We ran HSE06 on electrons in delafossite SmCuO₂ and found that its Seebeck coefficient at 900 K (doping 1e+18 per cm³) is -690 μV/K, its Seebeck coefficient at 900 K (doping 1e+19 per cm³) is -492 μV/K, its Seebeck coefficient at 900 K (doping 1e+20 per cm³) is -296 μV/K and its Seebeck coefficient at 900 K (doping 1e+21 per cm³) is -125 μV/K.

We ran r2SCAN with spin–orbit coupling on electrons in BaSn₃O₄ (P6̄2c, no. 190) and found that its Seebeck coefficient at 900 K (doping 1e+18 per cm³) is -694 μV/K, its Seebeck coefficient at 900 K (doping 1e+19 per cm³) is -497 μV/K, its Seebeck coefficient at 900 K (doping 1e+20 per cm³) is -309 μV/K and its Seebeck coefficient at 900 K (doping 1e+21 per cm³) is -148 μV/K.

We ran r2SCAN with spin–orbit coupling on electrons in CsBePO₄ (Pnma, no. 62) and found that its Seebeck coefficient at 900 K (doping 1e+18 per cm³) is -549 μV/K, its Seebeck coefficient at 900 K (doping 1e+19 per cm³) is -352 μV/K and its Seebeck coefficient at 900 K (doping 1e+20 per cm³) is -169 μV/K.

When electrons in BaSn2F6 (C2/c) is calculated with HSE06 with spin–orbit coupling, the Seebeck coefficient at 900 K (doping 1e+18 per cm³) is -748 μV/K, the Seebeck coefficient at 900 K (doping 1e+19 per cm³) is -549 μV/K, the Seebeck coefficient at 900 K (doping 1e+20 per cm³) is -351 μV/K and the Seebeck coefficient at 900 K (doping 1e+21 per cm³) is -154 μV/K.

When electrons in La11Y5O24 (C2) is calculated with HSE06 with spin–orbit coupling, the Seebeck coefficient at 900 K (doping 1e+18 per cm³) is -573 μV/K, the Seebeck coefficient at 900 K (doping 1e+19 per cm³) is -376 μV/K, the Seebeck coefficient at 900 K (doping 1e+20 per cm³) is -189 μV/K and the Seebeck coefficient at 900 K (doping 1e+21 per cm³) is -37 μV/K.

When electrons in Mg₃Hf₂ZrN₆ (C2/m, no. 12) is calculated with HSE06 with spin–orbit coupling, the Seebeck coefficient at 900 K (doping 1e+18 per cm³) is -632 μV/K, the Seebeck coefficient at 900 K (doping 1e+19 per cm³) is -434 μV/K, the Seebeck coefficient at 900 K (doping 1e+20 per cm³) is -242 μV/K and the Seebeck coefficient at 900 K (doping 1e+21 per cm³) is -85 μV/K.

We ran r2SCAN with spin–orbit coupling on electrons in Sr₄SnO₆ (R3̄c, no. 167) and found that its Seebeck coefficient at 900 K (doping 1e+18 per cm³) is -509 μV/K, its Seebeck coefficient at 900 K (doping 1e+19 per cm³) is -313 μV/K and its Seebeck coefficient at 900 K (doping 1e+20 per cm³) is -136 μV/K.

We ran HSE06 with spin–orbit coupling on holes in HfPtGe (Pnma, no. 62) and found that its Seebeck coefficient at 900 K (doping 1e+18 per cm³) is -21 μV/K, its Seebeck coefficient at 900 K (doping 1e+19 per cm³) is -19 μV/K, its Seebeck coefficient at 900 K (doping 1e+20 per cm³) is 0 μV/K and its Seebeck coefficient at 900 K (doping 1e+21 per cm³) is 74 μV/K.

We ran r2SCAN with spin–orbit coupling on holes in TiPdSi (Pnma, no. 62) (remark: The undoped crystal's own electrons and holes change the coefficient by 10 μV/K or more up to 10²¹ per cm³ at 300 K, up to 10²¹ at 600 K and up to 10²¹ at 900 K, and the second set's often at heavier doping and lower temperature too. Those values hang on the overlap, and on giving electrons and holes the same relaxation time. HSE06 gives these bands no gap) and found that its Seebeck coefficient at 900 K (doping 1e+18 per cm³) is 12 μV/K, its Seebeck coefficient at 900 K (doping 1e+19 per cm³) is 13 μV/K, its Seebeck coefficient at 900 K (doping 1e+20 per cm³) is 17 μV/K and its Seebeck coefficient at 900 K (doping 1e+21 per cm³) is 50 μV/K.

We ran r2SCAN with spin–orbit coupling on holes in ZrO₂ (P4₂/nmc, no. 137) and found that its Seebeck coefficient at 900 K (doping 1e+18 per cm³) is 904 μV/K, its Seebeck coefficient at 900 K (doping 1e+19 per cm³) is 706 μV/K, its Seebeck coefficient at 900 K (doping 1e+20 per cm³) is 508 μV/K and its Seebeck coefficient at 900 K (doping 1e+21 per cm³) is 311 μV/K.

When electrons in sulvanite-type Cu₃TaSe₄ is calculated with r2SCAN with spin–orbit coupling, the Seebeck coefficient at 900 K (doping 1e+18 per cm³) is -741 μV/K, the Seebeck coefficient at 900 K (doping 1e+19 per cm³) is -543 μV/K, the Seebeck coefficient at 900 K (doping 1e+20 per cm³) is -345 μV/K and the Seebeck coefficient at 900 K (doping 1e+21 per cm³) is -149 μV/K.

When holes in Bi2GeSe4 (R-3m) is calculated with r2SCAN with spin–orbit coupling (remark: The undoped crystal's own electrons and holes change the coefficient by 10 μV/K or more up to 10¹⁹ per cm³ at 600 K and up to 10²⁰ at 900 K, and the second set's often at heavier doping and lower temperature too. Those values hang on the gap, and on giving electrons and holes the same relaxation time. r2SCAN usually makes a gap too narrow. HSE06 gives these bands a gap of 0.33 eV), the Seebeck coefficient at 900 K (doping 1e+18 per cm³) is 52 μV/K, the Seebeck coefficient at 900 K (doping 1e+19 per cm³) is 150 μV/K, the Seebeck coefficient at 900 K (doping 1e+20 per cm³) is 306 μV/K and the Seebeck coefficient at 900 K (doping 1e+21 per cm³) is 153 μV/K.

When holes in Ag₂Te₄O₁₁ (P1̄, no. 2) is calculated with r2SCAN with spin–orbit coupling (remark: The holes are so heavy that they may hop rather than move in bands, which the calculation assumes), the Seebeck coefficient at 900 K (doping 1e+18 per cm³) is 808 μV/K, the Seebeck coefficient at 900 K (doping 1e+19 per cm³) is 611 μV/K, the Seebeck coefficient at 900 K (doping 1e+20 per cm³) is 413 μV/K and the Seebeck coefficient at 900 K (doping 1e+21 per cm³) is 213 μV/K.

When holes in Ba2MgH6 (P-3m1) is calculated with HSE06 with spin–orbit coupling, the Seebeck coefficient at 900 K (doping 1e+18 per cm³) is 762 μV/K, the Seebeck coefficient at 900 K (doping 1e+19 per cm³) is 563 μV/K, the Seebeck coefficient at 900 K (doping 1e+20 per cm³) is 365 μV/K and the Seebeck coefficient at 900 K (doping 1e+21 per cm³) is 169 μV/K.

When electrons in BaAg2SnSe3S (P1) is calculated with HSE06 with spin–orbit coupling, the Seebeck coefficient at 900 K (doping 1e+18 per cm³) is -490 μV/K, the Seebeck coefficient at 900 K (doping 1e+19 per cm³) is -300 μV/K, the Seebeck coefficient at 900 K (doping 1e+20 per cm³) is -144 μV/K and the Seebeck coefficient at 900 K (doping 1e+21 per cm³) is -77 μV/K.

We ran r2SCAN with spin–orbit coupling on electrons in Ca₂Nb₂O₇ (Cmc2₁, no. 36) and found that its Seebeck coefficient at 900 K (doping 1e+18 per cm³) is -748 μV/K, its Seebeck coefficient at 900 K (doping 1e+19 per cm³) is -550 μV/K, its Seebeck coefficient at 900 K (doping 1e+20 per cm³) is -351 μV/K and its Seebeck coefficient at 900 K (doping 1e+21 per cm³) is -155 μV/K.

When holes in TlPd₃O₄ (Fm3̄m, no. 225) is calculated with HSE06 with spin–orbit coupling, the Seebeck coefficient at 900 K (doping 1e+18 per cm³) is 761 μV/K, the Seebeck coefficient at 900 K (doping 1e+19 per cm³) is 563 μV/K, the Seebeck coefficient at 900 K (doping 1e+20 per cm³) is 366 μV/K and the Seebeck coefficient at 900 K (doping 1e+21 per cm³) is 177 μV/K.

When electrons in Ba₂Ca₂BiSbS (I4mm, no. 107) is calculated with HSE06 with spin–orbit coupling, the Seebeck coefficient at 900 K (doping 1e+18 per cm³) is -184 μV/K, the Seebeck coefficient at 900 K (doping 1e+19 per cm³) is -293 μV/K and the Seebeck coefficient at 900 K (doping 1e+20 per cm³) is -138 μV/K.

When electrons in Cd₂SnSiAs₄ (I4̄, no. 82) is calculated with r2SCAN with spin–orbit coupling (remark: The undoped crystal's own electrons and holes change the coefficient by 10 μV/K or more up to 10¹⁸ per cm³ at 900 K, and the second set's often at heavier doping and lower temperature too. Those values hang on the gap, and on giving electrons and holes the same relaxation time. r2SCAN usually makes a gap too narrow. HSE06 gives these bands a gap of 0.89 eV), the Seebeck coefficient at 900 K (doping 1e+18 per cm³) is -245 μV/K and the Seebeck coefficient at 900 K (doping 1e+19 per cm³) is -128 μV/K.

We ran HSE06 with spin–orbit coupling on electrons in CdZnTeSe (I212121) and found that its Seebeck coefficient at 900 K (doping 1e+18 per cm³) is -372 μV/K, its Seebeck coefficient at 900 K (doping 1e+19 per cm³) is -188 μV/K and its Seebeck coefficient at 900 K (doping 1e+20 per cm³) is -67 μV/K.

We ran r2SCAN with spin–orbit coupling on holes in ZnScGaO₄ (R3m, no. 160) and found that its Seebeck coefficient at 900 K (doping 1e+18 per cm³) is 791 μV/K, its Seebeck coefficient at 900 K (doping 1e+19 per cm³) is 593 μV/K, its Seebeck coefficient at 900 K (doping 1e+20 per cm³) is 395 μV/K and its Seebeck coefficient at 900 K (doping 1e+21 per cm³) is 201 μV/K.

We ran r2SCAN with spin–orbit coupling on holes in La₂ScRhO₆ (P2₁/c, no. 14) (remark: The holes are so heavy that they may hop rather than move in bands, which the calculation assumes) and found that its Seebeck coefficient at 900 K (doping 1e+18 per cm³) is 852 μV/K, its Seebeck coefficient at 900 K (doping 1e+19 per cm³) is 654 μV/K, its Seebeck coefficient at 900 K (doping 1e+20 per cm³) is 456 μV/K and its Seebeck coefficient at 900 K (doping 1e+21 per cm³) is 261 μV/K.

When electrons in MgC₂ (P4₂/mnm, no. 136) is calculated with r2SCAN with spin–orbit coupling, the Seebeck coefficient at 900 K (doping 1e+18 per cm³) is -550 μV/K, the Seebeck coefficient at 900 K (doping 1e+19 per cm³) is -353 μV/K and the Seebeck coefficient at 900 K (doping 1e+20 per cm³) is -168 μV/K.

We ran r2SCAN with spin–orbit coupling on holes in ordered Sn₀.₈Ge₀.₂Te (I4, no. 79) (remark: The undoped crystal's own electrons and holes change the coefficient by 10 μV/K or more up to 10¹⁹ per cm³ at 600 K and up to 10²⁰ at 900 K, and the second set's often at heavier doping and lower temperature too. Those values hang on the gap, and on giving electrons and holes the same relaxation time. r2SCAN usually makes a gap too narrow. HSE06 gives these bands a gap of 0.35 eV) and found that its Seebeck coefficient at 900 K (doping 1e+18 per cm³) is 69 μV/K, its Seebeck coefficient at 900 K (doping 1e+19 per cm³) is 146 μV/K, its Seebeck coefficient at 900 K (doping 1e+20 per cm³) is 221 μV/K and its Seebeck coefficient at 900 K (doping 1e+21 per cm³) is 89 μV/K.

We ran HSE06 with spin–orbit coupling on electrons in Ca₄Nb₂O₉ (P2₁/c, no. 14) and found that its Seebeck coefficient at 900 K (doping 1e+18 per cm³) is -744 μV/K, its Seebeck coefficient at 900 K (doping 1e+19 per cm³) is -546 μV/K, its Seebeck coefficient at 900 K (doping 1e+20 per cm³) is -349 μV/K and its Seebeck coefficient at 900 K (doping 1e+21 per cm³) is -160 μV/K.

We ran r2SCAN with spin–orbit coupling on electrons in Sr₂ZnO₃ (Pnma, no. 62) and found that its Seebeck coefficient at 900 K (doping 1e+18 per cm³) is -502 μV/K, its Seebeck coefficient at 900 K (doping 1e+19 per cm³) is -306 μV/K and its Seebeck coefficient at 900 K (doping 1e+20 per cm³) is -131 μV/K.

We ran HSE06 with spin–orbit coupling on holes in Sr₂MgSb₂ (Cmc2₁, no. 36) and found that its Seebeck coefficient at 900 K (doping 1e+18 per cm³) is 608 μV/K, its Seebeck coefficient at 900 K (doping 1e+19 per cm³) is 414 μV/K, its Seebeck coefficient at 900 K (doping 1e+20 per cm³) is 224 μV/K and its Seebeck coefficient at 900 K (doping 1e+21 per cm³) is 74 μV/K.

When electrons in HfZr₂Pd₄As₄ (Pm, no. 6) is calculated with r2SCAN with spin–orbit coupling (remark: The undoped crystal's own electrons and holes change the coefficient by 10 μV/K or more up to 10²¹ per cm³ at 300 K, up to 10²¹ at 600 K and up to 10²¹ at 900 K, and the second set's often at heavier doping and lower temperature too. Those values, of which some even have their sign reversed, hang on the overlap, and on giving electrons and holes the same relaxation time. r2SCAN can close a real gap. HSE06 gives these bands no gap), the Seebeck coefficient at 900 K (doping 1e+18 per cm³) is 8 μV/K, the Seebeck coefficient at 900 K (doping 1e+19 per cm³) is 8 μV/K, the Seebeck coefficient at 900 K (doping 1e+20 per cm³) is 2 μV/K and the Seebeck coefficient at 900 K (doping 1e+21 per cm³) is -34 μV/K.

When holes in Y₂CH₂ (P3̄m1, no. 164) is calculated with HSE06 with spin–orbit coupling, the Seebeck coefficient at 900 K (doping 1e+18 per cm³) is -36 μV/K, the Seebeck coefficient at 900 K (doping 1e+19 per cm³) is -33 μV/K and the Seebeck coefficient at 900 K (doping 1e+20 per cm³) is 2 μV/K.

When electrons in RbSbO2 (C2/c) is calculated with r2SCAN with spin–orbit coupling, the Seebeck coefficient at 900 K (doping 1e+18 per cm³) is -635 μV/K, the Seebeck coefficient at 900 K (doping 1e+19 per cm³) is -437 μV/K, the Seebeck coefficient at 900 K (doping 1e+20 per cm³) is -244 μV/K and the Seebeck coefficient at 900 K (doping 1e+21 per cm³) is -89 μV/K.

When electrons in MgSeO3 (Pnma) is calculated with HSE06 with spin–orbit coupling, the Seebeck coefficient at 900 K (doping 1e+18 per cm³) is -749 μV/K, the Seebeck coefficient at 900 K (doping 1e+19 per cm³) is -551 μV/K, the Seebeck coefficient at 900 K (doping 1e+20 per cm³) is -353 μV/K and the Seebeck coefficient at 900 K (doping 1e+21 per cm³) is -161 μV/K.

When holes in BiMg₂GaO₆ (R3, no. 146) is calculated with HSE06 with spin–orbit coupling, the Seebeck coefficient at 900 K (doping 1e+18 per cm³) is 884 μV/K, the Seebeck coefficient at 900 K (doping 1e+19 per cm³) is 686 μV/K, the Seebeck coefficient at 900 K (doping 1e+20 per cm³) is 488 μV/K and the Seebeck coefficient at 900 K (doping 1e+21 per cm³) is 291 μV/K.